Computed values

When the gas-phase dissociative electron attachment e⁻ + AlMe2(NMe2) → AlMe(NMe2)⁻ + CH3 is calculated with ωB97M-V//ωB97X-D3(BJ) (remark: not checked against measurements), the thermochemical threshold energy at 0 K is 2.62 eV.
We ran PBE0-D3(BJ)//ωB97X-D3(BJ) on the ionizing collision of an electron with a free NSi2H6 molecule producing SiH3NSiH2 + H⁺ + 2e (parent molecule: disilylaminyl radical) (remark: not checked against measurements) and found that its thermochemical threshold energy at 0 K is 15.42 eV.
When the gas-phase dissociative electron attachment e⁻ + AlCl3(PMe3) → AlCl3⁻ + PMe3 is calculated with r2SCAN-D4//ωB97X-D3(BJ) (remark: not checked against measurements), the thermochemical threshold energy at 0 K is 0.16 eV.
When electron-impact dissociative attachment of SiClBrI2 gas forming SiClI2 and Br⁻ is calculated with PBE0-D3(BJ)//ωB97X-D3(BJ) (remark: not checked against measurements), the thermochemical threshold energy at 0 K is 0.35 eV.